Crystal & Space group & System & Theory & Remark & ΔE_sub [eV] \\
\hline
SnSi5C6 & Pm & Ga substituting for Si (site 1 of 5), 1 in 10 & PET-OMat-S (machine-learned potential) & - & 2.02 \\
AlBN2 & P3m1 & Ge atom occupying an Al lattice site, sublattice concentration 1/9 & MACE-MPA-0 (machine-learned potential) & - & 3.43 \\
ZrTiO4 & I-4m2 & Y substituting for Zr, 1 in 5 & PET-OMat-S (machine-learned potential) & - & 1.71 \\
Ge7Si5 & P3m1 & As atom occupying a Si lattice site (site 2 of 5), sublattice concentration 1/15 & PET-OMat-S (machine-learned potential) & - & 0.24 \\
TiTaAl6 & Cmmm & Sn atom occupying an Al lattice site (site 3 of 3), sublattice concentration 1/24 & PBEsol & - & 0.81 \\
hcp hafnium & - & substitutional Ta atom, sublattice concentration 1/36 & PBE & doubtful: it includes the strain energy of another functional's geometry & 0.36 \\
ordered Ga0.5Al0.5P0.625As0.375 & Cm & C atom occupying a P lattice site (site 2 of 5), sublattice concentration 1/10 & PBEsol & - & 2.57 \\
NbMoN2 & P-6m2 & Ta atom occupying a Nb lattice site, sublattice concentration 1/8 & PBEsol & - & 0.03 \\
Al2Se2ClBr & Pmm2 & Te substituting for Br, under -1.2% of biaxial strain in the (001) plane (on the ordered crystal's own axes), 1 in 4 & PBE+D3 & - & 2.24 \\
In3GaP4 & R3m & Si substituting for Ga, 1 in 4 & PET-OMat-S (machine-learned potential) & - & 0.96 \\
ZrTiSi4 & F222 & Ta substituting for Zr, 1 in 6 & SCAN & doubtful: it includes the strain energy of another functional's geometry & 0.10 \\
wurtzite lithium fluoride & - & S atom occupying a F lattice site, sublattice concentration 1/18 & SevenNet-l3i5 (machine-learned potential) & - & 5.93 \\
Bi2Sb2S3Se3 & Cm & As substituting for Se (site 1 of 3), 1 in 9 & PET-OMAD-S+D3(BJ) (machine-learned potential) & - & 1.08 \\
NbSnS2 & P63/mmc & Al atom occupying a Sn lattice site, sublattice concentration 1/8 & PET-OMAD-S (machine-learned potential) & - & 0.37 \\
LuScSi2O7 & C2 & F atom occupying an O lattice site (site 3 of 4), sublattice concentration 1/21 & SevenNet-0 (machine-learned potential) & - & 1.33 \\
ordered Pt2Ge0.5Si0.5 & C2/m & In atom occupying a Si lattice site, sublattice concentration 1/4 & PBEsol & doubtful: it includes the strain energy of another functional's geometry & 1.86 \\
rocksalt germanium carbide & - & B atom occupying a C lattice site, sublattice concentration 1/16 & r²SCAN & - & -0.11 \\
TaSbO5 & Pm & F atom occupying an O lattice site (next to 2 Sb), sublattice concentration 1/20 & revPBE & doubtful: it includes the strain energy of another functional's geometry & -1.83 \\
ordered In0.75Ga0.25Se0.75S0.25 & P3m1 & As atom occupying a S lattice site, sublattice concentration 1/4 & SevenNet-l3i5+D3(BJ) (machine-learned potential) & - & 1.68 \\
kesterite-type copper zinc germanium selenide & - & Ag atom occupying a Cu lattice site (site 1 of 2), sublattice concentration 1/8 & PET-OMAD-S (machine-learned potential) & - & 0.29 \\
CsAuTe & Pmma & As atom occupying a Te lattice site, -2.4% biaxial strain in the (001) plane, 1/8 doping & PET-OMat-S+D3(BJ) (machine-learned potential) & - & 1.33 \\
α-LiBi & - & Ge atom occupying a Bi lattice site, sublattice concentration 1/16 & PBEsol & - & 0.58 \\
HfSeTe & - & Cl atom occupying a Te lattice site in a sheet, sublattice concentration 1/12 & PET-OMat-S (machine-learned potential) & - & -1.48 \\
3R-copper indium oxide & - & Ti atom occupying an In lattice site, sublattice concentration 1/7 & PBE & - & -3.04 \\